Calculated properties

Ba2Fe5Ge4 (barium iron germanide) [P-1, no. 2] by r²SCAN -> avg. Bader charge (Ba) 1.25 e, avg. Bader charge (Fe) 0.21 e, avg. Bader charge (Ge) -0.88 e
intermetallic WMnIr2 [P4/mmm, no. 123] by r²SCAN -> avg. Bader charge (W) 1.00 e, avg. Bader charge (Mn) 0.70 e, avg. Bader charge (Ir) -0.85 e
CuInZrTe3 [P21/m] by r2SCAN+rVV10 -> avg. Bader charge (Cu) 0.13 e, avg. Bader charge (In) 0.59 e, avg. Bader charge (Zr) 1.74 e, avg. Bader charge (Te) -0.82 e
intermetallic MoAl2 [Cmcm, no. 63] by r²SCAN -> avg. Bader charge (Mo) -2.11 e, avg. Bader charge (Al) 1.05 e
K2Th2SnTe6 (potassium thorium tin telluride) [C2/m, no. 12] by r2SCAN+rVV10 -> avg. Bader charge (K) 0.80 e, avg. Bader charge (Th) 2.05 e, avg. Bader charge (Sn) 0.77 e, avg. Bader charge (Te) -1.08 e
intermetallic Ba3CuAu2 [Pnma, no. 62] by r²SCAN -> avg. Bader charge (Ba) 1.11 e, avg. Bader charge (Cu) -0.49 e, avg. Bader charge (Au) -1.43 e
RaZnP2O7 [P-1, no. 2] by r²SCAN -> avg. Bader charge (Ra) 1.75 e, avg. Bader charge (Zn) 1.43 e, avg. Bader charge (P) 3.87 e, avg. Bader charge (O) -1.56 e
Sc6IrAl5 [Cmmm] by r²SCAN -> avg. Bader charge (Sc) 1.38 e, avg. Bader charge (Ir) -2.67 e, avg. Bader charge (Al) -1.12 e
TiNiC [P-62m] by r²SCAN -> avg. Bader charge (Ti) 1.59 e, avg. Bader charge (Ni) -0.05 e, avg. Bader charge (C) -1.54 e
V12CoSi3 (vanadium cobalt silicide) [Pmmm, no. 47] by r²SCAN -> avg. Bader charge (V) 0.50 e, avg. Bader charge (Co) -1.55 e, avg. Bader charge (Si) -1.49 e
Lu2CuO4 (lutetium copper oxide) [I4/mmm, no. 139] by r2SCAN+U -> avg. Bader charge (Lu) 2.20 e, avg. Bader charge (Cu) 1.07 e, avg. Bader charge (O) -1.37 e
MoSeS [P-6m2] by r2SCAN+rVV10 -> avg. Bader charge (Mo) 1.18 e, avg. Bader charge (Se) -0.51 e, avg. Bader charge (S) -0.67 e
C8H20N2O9 [C2/c, no. 15] by r2SCAN+rVV10 -> avg. Bader charge (C) 0.94 e, avg. Bader charge (H) 0.30 e, avg. Bader charge (O) -1.25 e, avg. Bader charge (N) -1.17 e
intermetallic Ta5W4Au [P4/mmm, no. 123] by r²SCAN -> avg. Bader charge (Ta) 0.82 e, avg. Bader charge (W) -0.70 e, avg. Bader charge (Au) -1.32 e
Ca2ZrIr4Ga3 [P-4m2] by r²SCAN -> avg. Bader charge (Ca) 1.44 e, avg. Bader charge (Zr) 1.62 e, avg. Bader charge (Ir) -1.37 e, avg. Bader charge (Ga) 0.33 e
intermetallic CuAu3Zn6 [P21/m, no. 11] by r²SCAN -> avg. Bader charge (Cu) -0.05 e, avg. Bader charge (Au) -0.73 e, avg. Bader charge (Zn) 0.37 e